crystal  case  method  remark  bond dissociation energy at 0 K [eV]
gas-phase dissociation SiMe2(SiH3) → SiMe2 + SiH3  -  B2GP-PLYP-D3(BJ)//ωB97X-D3(BJ)  not checked against measurements  2.32
the gas-phase dissociation WCl5(SMe2) → WCl4(SMe2) + Cl  -  ωB97M-V//ωB97X-D3(BJ)  not checked against measurements  2.49
gas-phase bond fission of ZnCl(OAc) yielding Zn(OAc) + Cl  -  PBE0-D3(BJ)//ωB97X-D3(BJ)  not checked against measurements  4.38
the gas-phase dissociation AlMe(NCO) → AlMe + NCO  -  B2GP-PLYP-D3(BJ)//ωB97X-D3(BJ)  not checked against measurements  3.92
gas-phase bond fission of CClBr2I yielding CClBrI + Br  -  CCSD(T)//ωB97X-D3(BJ)  not checked against measurements  2.22
gas-phase bond fission of TaFCl yielding TaCl + F  -  ωB97M-V//ωB97X-D3(BJ)  not checked against measurements; includes a large, rough spin-orbit shift; a ground state's spin is unsure  6.45
gas-phase dissociation BEt2Cl → BEt2 + Cl  -  PBE0-D3(BJ)//ωB97X-D3(BJ)  not checked against measurements  5.29
gas-phase dissociation tBuCOOH → tBu + HOCO  parent molecule: pivalic acid  r2SCAN-D4//ωB97X-D3(BJ)  not checked against measurements  3.46